First-principles data

* Nd2NiO4 [I4/mmm], at 9 GPa: hybrid DFT (HSE06) (remark: not the ground state) net moment 1.1 μB per atom
* Zr3Ge3N8 [R-3m, #166]: PET-OMat-S (machine-learned potential) energy of formation -0.6 eV per atom
* wurtzite manganese monoxide, spins alternating (0001) planes: DFT-PBEsol net moment 0.0 μB per atom
* ordered CdS0.5Se0.5, 2D form: DFT-PBEsol electron affinity 4.5 eV
* Co2GeSi [P21], +0.75% uniaxial strain along [100]: MACE-MPA-0+D3(BJ) (machine-learned potential) energy relative to the unstrained cell 0.575 meV/atom, uniaxial stress, positive in tension 2.167 GPa
* LiScCoH5 [P4/nmm]: DFT-PBE lowest optical phonon at the zone centre (negative if imaginary) 132.7 cm⁻¹
* ordered Zr0.25Ti0.75GeSi [C2, #5], -0.5% uniaxial strain along [001]: PET-MAD-S 1.6 (machine-learned potential) volume 16 Å³ per atom
* defect chalcopyrite HgGa2S4 [I-4], +2% uniaxial strain along [001]: HSE06@PBE theoretical smallest direct gap 2.672 eV [experimental value: unstrained HgGa2S4 (thiogallate, I-4): smallest direct gap 2.84 eV (300 K, optical)]
* ordered LuSb0.75P0.25 [Pm-3m, #221]: revTPSS bulk modulus 72 GPa
* indium gallium zinc oxide [R3m, #160], +1.6% biaxial strain in the (0001) plane: vdW-DF-cx volume 12 Å³ per atom
* PbGe2 [P-6m2, #187]: PET-MAD-S 1.6 (machine-learned potential) elastic constant C44 17.64 GPa
* Pb2TiSnO6 [Amm2, #38], +1.2% shear strain between [010] and [001]: TPSS (remark: doubtful: the cells may differ in a second way, such as a distortion that only some of them made, so their differences needn't come from the stated change) mean electron mass 0.35 electron masses